We ran r2SCAN, quasi-harmonic to first order on cubic FeTiSb (F-43m, no. 216) and found that its direction-averaged linear expansion coefficient α_L(300 K) computed with the r2SCAN functional is 10.05 ×10⁻⁶ K⁻¹, its average linear thermal expansion coefficient from 300 to 1000 K calculated with r2SCAN is 10.6 ×10⁻⁶ K⁻¹, its thermodynamic Gruneisen parameter γ_th at T = 300 K from the r2SCAN meta-GGA is 1.37 and its thermal pressure coefficient αK_T at 300 K calculated with r²SCAN is 2.98 MPa/K.
We ran r2SCAN, quasi-harmonic to first order on tetragonal Al2SbP (I-42d, no. 122) and found that its direction-averaged linear expansion coefficient α_L(300 K) computed with the r2SCAN functional is 4.3 ×10⁻⁶ K⁻¹, its average linear thermal expansion coefficient from 300 to 1000 K calculated with r2SCAN is 5.1 ×10⁻⁶ K⁻¹, its thermodynamic Gruneisen parameter γ_th at T = 300 K from the r2SCAN meta-GGA is 0.61 and its thermal pressure coefficient αK_T at 300 K calculated with r²SCAN is 0.90 MPa/K.
We ran r2SCAN, quasi-harmonic to first order on orthorhombic AlNi2Y2 (Immm, no. 71) and found that its direction-averaged linear expansion coefficient α_L(300 K) computed with the r2SCAN functional is 12.64 ×10⁻⁶ K⁻¹, its thermal pressure coefficient αK_T at 300 K calculated with r²SCAN is 3.55 MPa/K, its r2SCAN lattice thermal expansion coefficient (1/a)(da/dT) at 300 K is -2.5 ×10⁻⁶ K⁻¹, its α_b (300 K, r2SCAN) is 15.0 ×10⁻⁶ K⁻¹ and its r²SCAN linear thermal expansion coefficient α_c at 300 K is 25.3 ×10⁻⁶ K⁻¹.
When rhombohedral Ni6TbGe4 (R-3m, no. 166) is calculated with r2SCAN, quasi-harmonic to first order, the direction-averaged linear expansion coefficient α_L(300 K) computed with the r2SCAN functional is 18.4 ×10⁻⁶ K⁻¹, the thermodynamic Gruneisen parameter γ_th at T = 300 K from the r2SCAN meta-GGA is 2.71 and the thermal pressure coefficient αK_T at 300 K calculated with r²SCAN is 8.14 MPa/K.
We ran r2SCAN, quasi-harmonic to first order on Ba6Mg23 (Fm-3m) and found that its direction-averaged linear expansion coefficient α_L(300 K) computed with the r2SCAN functional is 20.9 ×10⁻⁶ K⁻¹, its thermodynamic Gruneisen parameter γ_th at T = 300 K from the r2SCAN meta-GGA is 1.20 and its thermal pressure coefficient αK_T at 300 K calculated with r²SCAN is 1.58 MPa/K.
When inverse perovskite AlSc3C is calculated with r2SCAN, quasi-harmonic to first order, the direction-averaged linear expansion coefficient α_L(300 K) computed with the r2SCAN functional is 7.42 ×10⁻⁶ K⁻¹, the average linear thermal expansion coefficient from 300 to 1000 K calculated with r2SCAN is 8.4 ×10⁻⁶ K⁻¹, the thermodynamic Gruneisen parameter γ_th at T = 300 K from the r2SCAN meta-GGA is 1.19 and the thermal pressure coefficient αK_T at 300 K calculated with r²SCAN is 2.31 MPa/K.
We ran r2SCAN, quasi-harmonic to first order on hexagonal Ir6DyB4 (P6/mmm, no. 191) and found that its direction-averaged linear expansion coefficient α_L(300 K) computed with the r2SCAN functional is 6.0 ×10⁻⁶ K⁻¹, its average linear thermal expansion coefficient from 300 to 1000 K calculated with r2SCAN is 6.87 ×10⁻⁶ K⁻¹, its thermodynamic Gruneisen parameter γ_th at T = 300 K from the r2SCAN meta-GGA is 1.80 and its thermal pressure coefficient αK_T at 300 K calculated with r²SCAN is 4.41 MPa/K.
When tetragonal Pd2Zr (I4/mmm, no. 139) is calculated with r2SCAN, quasi-harmonic to first order, the direction-averaged linear expansion coefficient α_L(300 K) computed with the r2SCAN functional is 10.74 ×10⁻⁶ K⁻¹, the average linear thermal expansion coefficient from 300 to 1000 K calculated with r2SCAN is 11.0 ×10⁻⁶ K⁻¹, the thermodynamic Gruneisen parameter γ_th at T = 300 K from the r2SCAN meta-GGA is 2.17 and the thermal pressure coefficient αK_T at 300 K calculated with r²SCAN is 5.12 MPa/K.
When D022 Pd3Nb (I4/mmm, no. 139) is calculated with r2SCAN, quasi-harmonic to first order, the direction-averaged linear expansion coefficient α_L(300 K) computed with the r2SCAN functional is 9.8 ×10⁻⁶ K⁻¹, the average linear thermal expansion coefficient from 300 to 1000 K calculated with r2SCAN is 10.2 ×10⁻⁶ K⁻¹, the thermodynamic Gruneisen parameter γ_th at T = 300 K from the r2SCAN meta-GGA is 2.40 and the thermal pressure coefficient αK_T at 300 K calculated with r²SCAN is 6.29 MPa/K.
We ran r2SCAN, quasi-harmonic to first order on rhombohedral Al3Ni4Mn (R-3m, no. 166) and found that its direction-averaged linear expansion coefficient α_L(300 K) computed with the r2SCAN functional is 11.1 ×10⁻⁶ K⁻¹, its average linear thermal expansion coefficient from 300 to 1000 K calculated with r2SCAN is 12.1 ×10⁻⁶ K⁻¹, its thermodynamic Gruneisen parameter γ_th at T = 300 K from the r2SCAN meta-GGA is 1.74 and its thermal pressure coefficient αK_T at 300 K calculated with r²SCAN is 5.53 MPa/K.
We ran r2SCAN, quasi-harmonic to first order on Ni2SbTe (P-6m2) and found that its direction-averaged linear expansion coefficient α_L(300 K) computed with the r2SCAN functional is 14.51 ×10⁻⁶ K⁻¹, its average linear thermal expansion coefficient from 300 to 1000 K calculated with r2SCAN is 15.1 ×10⁻⁶ K⁻¹, its thermodynamic Gruneisen parameter γ_th at T = 300 K from the r2SCAN meta-GGA is 2.11 and its thermal pressure coefficient αK_T at 300 K calculated with r²SCAN is 4.80 MPa/K.
We ran r2SCAN, quasi-harmonic to first order on monoclinic Ni19Ge12 (C2, no. 5) and found that its direction-averaged linear expansion coefficient α_L(300 K) computed with the r2SCAN functional is 12.44 ×10⁻⁶ K⁻¹, its average linear thermal expansion coefficient from 300 to 1000 K calculated with r2SCAN is 13.1 ×10⁻⁶ K⁻¹, its thermodynamic Gruneisen parameter γ_th at T = 300 K from the r2SCAN meta-GGA is 1.98 and its thermal pressure coefficient αK_T at 300 K calculated with r²SCAN is 6.28 MPa/K.
When chalcopyrite AlCuTe2 is calculated with r2SCAN, quasi-harmonic to first order, the direction-averaged linear expansion coefficient α_L(300 K) computed with the r2SCAN functional is 9.3 ×10⁻⁶ K⁻¹, the average linear thermal expansion coefficient from 300 to 1000 K calculated with r2SCAN is 9.8 ×10⁻⁶ K⁻¹, the thermodynamic Gruneisen parameter γ_th at T = 300 K from the r2SCAN meta-GGA is 1.09 and the thermal pressure coefficient αK_T at 300 K calculated with r²SCAN is 1.54 MPa/K. Experimentally, it has a linear thermal expansion coefficient of 9.13 10⁻⁶/K (chalcopyrite, powder, 298 K, average over directions, (2a+c)/3, X-ray diffraction).
When monoclinic VSiO3 (C2/c, no. 15) is calculated with r2SCAN, quasi-harmonic to first order, the direction-averaged linear expansion coefficient α_L(300 K) computed with the r2SCAN functional is 5.5 ×10⁻⁶ K⁻¹, the average linear thermal expansion coefficient from 300 to 1000 K calculated with r2SCAN is 6.9 ×10⁻⁶ K⁻¹, the thermodynamic Gruneisen parameter γ_th at T = 300 K from the r2SCAN meta-GGA is 0.89 and the thermal pressure coefficient αK_T at 300 K calculated with r²SCAN is 2.33 MPa/K.
When cubic Cr4SiSe8 (F-43m, no. 216) is calculated with r2SCAN, quasi-harmonic to first order, the direction-averaged linear expansion coefficient α_L(300 K) computed with the r2SCAN functional is 10.5 ×10⁻⁶ K⁻¹, the average linear thermal expansion coefficient from 300 to 1000 K calculated with r2SCAN is 11.1 ×10⁻⁶ K⁻¹, the thermodynamic Gruneisen parameter γ_th at T = 300 K from the r2SCAN meta-GGA is 0.985 and the thermal pressure coefficient αK_T at 300 K calculated with r²SCAN is 1.73 MPa/K.
We ran r2SCAN, quasi-harmonic to first order on tetragonal Mn2BaP2 (I4/mmm, no. 139) and found that its direction-averaged linear expansion coefficient α_L(300 K) computed with the r2SCAN functional is 16.0 ×10⁻⁶ K⁻¹, its average linear thermal expansion coefficient from 300 to 1000 K calculated with r2SCAN is 16.6 ×10⁻⁶ K⁻¹, its thermodynamic Gruneisen parameter γ_th at T = 300 K from the r2SCAN meta-GGA is 1.44 and its thermal pressure coefficient αK_T at 300 K calculated with r²SCAN is 2.57 MPa/K.